Calculated properties

1. amorphous In-Ga-Zn oxide (In:Ga:Zn = 5:1:3), In atom (bonded to 5 O; 3.62 Å from the defect) at an O vacancy holding one H (charge +1; as H on metal; the missing O was bonded to 1 In, 1 Ga and 1 Zn; nearest metals Ga at 1.7 Å, Zn at 1.8 Å, In at 2.3 Å, Zn at 3.4 Å and In at 3.5 Å): r²SCAN (remark: such values missed their lab check, which had only other elements; a learned potential made the glass; the sign means little, as η is near 1) ¹¹⁵In quadrupolar coupling constant C_Q -326 MHz, electric-field-gradient (EFG) asymmetry η 0.93
2. a-In–Ga–Zn–O with cation ratio In:Ga:Zn = 10:1:1, In atom (with a share of the trapped electrons; neighbours O at 2.11, 2.15, 2.15 and 2.17 Å; nearest metal In at 2.99 Å; 1.99 Å from the defect) at an O vacancy holding one H (charge -1; as H on metal; the missing O was bonded to 4 In; nearest metals In at 2.0 Å, In at 2.0 Å, In at 2.5 Å, In at 2.5 Å and Zn at 3.4 Å): LAK on r2SCAN geometries (remark: such values missed their lab check, which had only other elements; a learned potential made the glass; it may ionize in a larger cell; metals trap two of the electrons, and in HSE06 such forms are almost never as stable as charge +1) ¹¹⁵In quadrupolar coupling constant C_Q -171 MHz, electric-field-gradient (EFG) asymmetry η 0.85
3. amorphous indium gallium oxide with an atomic In:Ga ratio of 3:1, In atom (bonded to 6 O; 3.89 Å from the defect) at an O vacancy holding two H (charge 0; as two H on metals; the missing O was bonded to 3 In and 1 Ga; nearest metals Ga at 2.1 Å, In at 2.2 Å, In at 2.2 Å, In at 2.3 Å and In at 3.6 Å): LAK on r2SCAN geometries (remark: such values missed their lab check, which had only other elements; a learned potential made the glass) ¹¹⁵In quadrupolar coupling constant C_Q 100 MHz
4. a-In–Ga–Zn–O with cation ratio In:Ga:Zn = 2:3:1, In atom (bonded to 6 O; 3.29 Å from the defect) at interstitial H (charge -1; as H on metal; nearest metals Zn at 1.7 Å, Ga at 2.0 Å, In at 2.2 Å, In at 2.3 Å and Zn at 2.9 Å): r²SCAN (remark: such values missed their lab check, which had only other elements; a learned potential made the glass; usually not the lowest form at this charge) ¹¹⁵In quadrupolar coupling constant C_Q 182 MHz, electric-field-gradient (EFG) asymmetry η 0.42
5. a-In–Ga–Zn–O with cation ratio In:Ga:Zn = 2:1:3, In atom (bonded to 6 O; 2.18 Å from the defect) at an O vacancy with one H 3.7 Å away (charge +1; as H on metal; the missing O was bonded to 3 In and 2 Zn; the metals nearest to the vacant site are Zn at 2.2 Å, In at 2.2 Å, In at 2.3 Å, In at 2.5 Å and Zn at 2.5 Å): r²SCAN (remark: such values missed their lab check, which had only other elements; a learned potential made the glass) ¹¹⁵In quadrupolar coupling constant C_Q 139 MHz, electric-field-gradient (EFG) asymmetry η 0.31
6. a-In–Ga–Zn–O with cation ratio In:Ga:Zn = 4:1:1, In atom (with a share of the trapped electrons; neighbours O at 2.07, 2.21, 2.21, 2.38 and 2.42 Å; nearest metal Ga at 2.86 Å; 1.81 Å from the defect) at an O vacancy with one H 3.7 Å away (charge -1; as H on metal; the missing O was bonded to 4 In; the metals nearest to the vacant site are Ga at 1.7 Å, In at 1.7 Å, In at 1.8 Å, In at 3.2 Å and Zn at 3.6 Å): LAK on r2SCAN geometries (remark: such values missed their lab check, which had only other elements; a learned potential made the glass; it may ionize in a larger cell; metals trap two of the electrons, and in HSE06 such forms are almost never as stable as charge +1; the sign means little, as η is near 1) ¹¹⁵In quadrupolar coupling constant C_Q -129 MHz, electric-field-gradient (EFG) asymmetry η 0.87
7. amorphous indium zinc oxide with an atomic In:Zn ratio of 5:1, In atom (bonded to 5 O; 3.39 Å from the defect) at an O vacancy holding one H (charge +1; as H on metal; the missing O was bonded to 3 In; nearest metals In at 2.0 Å, In at 2.3 Å, In at 2.3 Å, Zn at 3.0 Å and In at 3.4 Å): r²SCAN (remark: such values missed their lab check, which had only other elements; a learned potential made the glass) ¹¹⁵In quadrupolar coupling constant C_Q -128 MHz, electric-field-gradient (EFG) asymmetry η 0.76
8. a-In–Ga–Zn–O with cation ratio In:Ga:Zn = 1:3:2, In atom (bonded to 6 O; 2.62 Å from the defect) at interstitial H (charge +1; as a hydroxyl; nearest metals Zn at 2.5 Å, Zn at 2.5 Å, In at 2.6 Å, In at 2.7 Å and In at 2.8 Å): HSE06 on r2SCAN geometries (remark: such values missed their lab check, which had only other elements; a learned potential made the glass; the sign means little, as η is near 1) ¹¹⁵In quadrupolar coupling constant C_Q -149 MHz
9. a-In–Ga–Zn–O with cation ratio In:Ga:Zn = 2:1:1, In atom (bonded to 5 O; to 6 O without the defect; 3.56 Å from the defect) at an O vacancy holding two H (charge 0; as two H on metals; the missing O was bonded to 3 In; nearest metals In at 1.9 Å, In at 2.1 Å, In at 2.3 Å, In at 3.1 Å and Ga at 3.4 Å): HSE06 on r2SCAN geometries (remark: such values missed their lab check, which had only other elements; a learned potential made the glass; the sign means little, as η is near 1) ¹¹⁵In quadrupolar coupling constant C_Q 149 MHz
10. amorphous In2O3, In atom (bonded to 6 O; 3.11 Å from the defect) at interstitial H (charge -1; as a hydroxyl; nearest metals In at 2.3 Å, In at 2.6 Å, In at 2.7 Å, In at 2.9 Å and In at 3.0 Å): r²SCAN (remark: such values missed their lab check, which had only other elements; a learned potential made the glass; metals trap two of the electrons, and in HSE06 such forms are almost never as stable as charge +1; includes a lasting rearrangement of the glass) ¹¹⁵In quadrupolar coupling constant C_Q 154 MHz, electric-field-gradient (EFG) asymmetry η 0.24
11. a-In–Ga–Zn–O with cation ratio In:Ga:Zn = 3:2:1, In atom (with a share of the trapped electrons; neighbours O at 2.18, 2.18, 2.18 and 2.31 Å; nearest metal In at 2.84 Å; 3.67 Å from the defect) at an O vacancy holding one H (charge -1; as H on metal; the missing O was bonded to 1 In, 1 Ga and 1 Zn; nearest metals Zn at 1.9 Å, Ga at 1.9 Å, In at 2.2 Å, Ga at 3.2 Å and In at 3.7 Å): LAK on r2SCAN geometries (remark: such values missed their lab check, which had only other elements; a learned potential made the glass; metals trap two of the electrons, and in HSE06 such forms are almost never as stable as charge +1) ¹¹⁵In quadrupolar coupling constant C_Q -268 MHz, electric-field-gradient (EFG) asymmetry η 0.30
12. a-In–Ga–Zn–O with cation ratio In:Ga:Zn = 1:3:6, In atom (bonded to 5 O at 2.10 to 2.29 Å), defect-free, melt-quenched sample 7: r2SCAN with semicore states (remark: such values missed their lab check, which had only other elements; a learned potential made the glass) ¹¹⁵In quadrupolar coupling constant C_Q 182 MHz